Task: estimate the hybrid DFT (HSE06) result for wulfenite (PbMoO4) in I41/a.
Answer: formation energy -1.78 eV/atom
Experimentally, it has a formation enthalpy of -1051.9 kJ/mol (wulfenite, 298.15 K).

Q: What does r2SCAN+rVV10 give for Ca3PtO4 in C2/m?
A: The formation energy is -2.53 eV/atom.

Q: What does DFT (PBEsol) give for AuInO2 in No. 122?
A: The formation energy is -0.54 eV/atom.

Task: estimate the r2SCAN+rVV10 result for FeGaLi2Te4 in No. 115.
Answer: formation energy -0.50 eV/atom

Task: estimate the r2SCAN+rVV10 result for CNRbS in No. 8.
Answer: formation energy -0.52 eV/atom
Measurements on CNRbS (Pbcm) find a formation enthalpy of -54 kcal/mol (thiocyanate).

Task: estimate the r2SCAN+rVV10 result for I4SW in No. 79.
Answer: formation energy -0.18 eV/atom

Task: estimate the DFT (r2SCAN) result for AsLiO7P2 in No. 2.
Answer: formation energy -2.08 eV/atom

Task: estimate the r2SCAN+rVV10 result for HgScAsI2 in P3m1.
Answer: formation energy -0.80 eV/atom

Task: estimate the rev-vdW-DF2 result for Hf2PtSi in Amm2.
Answer: formation energy -0.91 eV/atom

Task: estimate the DFT (PBEsol) result for CaLiPd in No. 62.
Answer: formation energy -0.45 eV/atom

Task: estimate the DFT (r2SCAN) result for HSeTl in No. 87.
Answer: formation energy -0.23 eV/atom

Q: What does DFT (r2SCAN) give for Ga9Rh2 in No. 7?
A: The formation energy is -0.34 eV/atom.